Computed values

* CsTl<sub>3</sub>Te<sub>4</sub> [#97]: r²SCAN+rVV10 shear modulus G 12 GPa, elastic modulus 31 GPa
* KFe<sub>4</sub>GeO<sub>8</sub> [#143]: DFT (r2SCAN) V/N 12 A^3/atom
* PdPb2Bi [Cmce], no spin: DFT (r2SCAN) V/N 27 A^3/atom
* Li3Al2H8(BH4) [C2]: a fit to the RPA's screening (on r²SCAN's bands) range-separation parameter of the model dielectric function 1.13 Å⁻¹
* Li<sub>4</sub>MnFe<sub>3</sub>O<sub>8</sub> [#12]: r²SCAN+U V/N 9 A^3/atom
* tetragonal perovskite BiCoO<sub>3</sub>: hybrid DFT (HSE06) calculated lowest direct bandgap 3.32 eV
* VIrAs [Pnma]: r²SCAN linear response, mean field T_N^MFA (linear response) 911 K
* Cs<sub>2</sub>MgHgF<sub>6</sub> [#123]: r²SCAN+rVV10 V/N 16 A^3/atom